Simulation summary

Formula; Space group; Case; Functional; Remark; Result
MgZrRuRh; P4mm; neutral Zr-on-Rh antisite, 32-atom cell; r2SCAN; -; "average outward displacement of the defect's nearest neighbors 0.039 Å; largest displacement of a host atom 0.270 Å"
gamma-Nb₄N₃; I4/mmm, tetragonal; iridium at the niobium position (5-fold site), substituted fraction x = 1/20; PBEsol; -; substitution energy E_sub 3.85 eV
InGaO2; R-3m; (11-20) surface, 7.5 Å film; SevenNet-0 (machine-learned potential); -; γ_surf 0.62 J m-2
Ta5Ru6Pt; Immm; -; PBEsol; without LO-TO splitting; ω_max(Γ) 237 1/cm
(0 0 1)-oriented Sn₃InAg surface; C2/m, monoclinic; film thickness 11.6 Å; LDA; doubtful: it includes the strain energy of another functional's geometry; γ_surf 0.49 J m-2
La3Pd4Ge4; C2/m; Ga substituting for Ge (5-fold site), 1 in 12; PBEsol; -; electronic density of states near the Fermi level (within about 0.4 eV) 0.655 states/eV per atom
Mg2PbF6; P-31m; -; PBEsol; -; "elastic tensor component C33 86.43 GPa; elastic tensor component C44 39.84 GPa; Voigt-Reuss-Hill Poisson ratio ν_VRH 0.319; longitudinal acoustic velocity (polycrystalline average) 4.809 km s⁻¹; shear sound speed (polycrystalline) 2.482 km s⁻¹; Debye temperature from elastic wave velocities 344.2 K"
Ir₂Nb₃Ti₃; Pmm2, orthorhombic; neutral titanium vacancy (site 2 of 2), 32 atoms per supercell, pure elements as reference; PBEsol; -; formation energy E_f 3.11 eV
Sn₄Ag₃AuBa₂; C222, orthorhombic; potassium at the barium position, substituted fraction x = 1/6; r2SCAN; -; electronic density of states near the Fermi level (within about 0.4 eV) 0.452 states/eV per atom
ordered Hf₀.₇₅Ti₀.₂₅S₁.₂₅Se₀.₇₅; Cm, monoclinic; phosphorus at the selenium position (next to 2 Hf and 1 Ti), substituted fraction x = 1/9; r2SCAN+D3(BJ)-ATM; doubtful; substitution energy E_sub 2.20 eV
(10-10)-oriented AlMn₃Nb₂ surface; P6₃/mmc, hexagonal; film thickness 8.3 Å; HSE06; -; magnetic moment per atom 1.18 μ_B/atom
SnAl₂Ba₃O₉; P-3m1, trigonal; -; r2SCAN; -; "theoretical density 6.355 g cm⁻³; average nearest-neighbor distance 2.125 Å; unit cell dimension a 5.638 Å; cell length c 6.915 Å; mean bond length at the Ba site for 12-fold coordination 2.821 Å"
Al₇P₄SbAs₂; P1, triclinic; -; PET-MAD-S 1.6 (machine-learned potential); -; formation energy -0.60 eV atom⁻¹
RhAuCuZn; F-43m; (110) surface, 10.6 Å film; r2SCAN+D3(BJ)+SOC; -; γ_surf 2.01 J m-2
RhYH₆; R-3m, rhombohedral; -; r2SCAN; -; "unit cell dimension a 4.425 Å; cell length c 11.63 Å"
Bi₃In₄Sb; P-43m, cubic; -; HSE06; doubtful: it includes the strain energy of another functional's geometry; E_mix (ref. InSb and InBi, both F-43m) 4.032 meV per atom
Al₆B₂N₂As₅P; P1, triclinic; -; r2SCAN; -; volume per atom 16.9 Å³/atom
AlB2-type yttrium disilicide; -; aluminum at the silicon position, substituted fraction x = 1/24; PET-MAD-S 1.6 (machine-learned potential); -; substitution energy E_sub -0.23 eV
(0 1 0)-oriented IrAsTe surface; Pca2₁, orthorhombic; film thickness 18.5 Å; TASK; -; computed VBM–CBM gap 0.95 eV
(11-20)-oriented NaF₃ surface; R-3m, rhombohedral; film thickness 3.7 Å; HSE12; -; computed Eg (direct) 5.301 eV
IrGe2; Fm-3m; neutral Ge vacancy, 24-atom cell, Ge-rich; PBEsol; -; formation energy E_f 1.77 eV
(0 1 0)-oriented Al₂Au₄Sr₃ surface; C2/m, monoclinic; film thickness 9.1 Å; r2SCAN; -; work function 3.22 eV
CaSrGeO₄; Cmcm, orthorhombic; -; rigid-ion Morse (force field); -; bulk elastic modulus 144 GPa
(11-20)-oriented ordered Cd₀.₈Hg₀.₂Se surface; R3m, rhombohedral; film thickness 8.6 Å; HSEsol; -; computed VBM–CBM gap 1.91 eV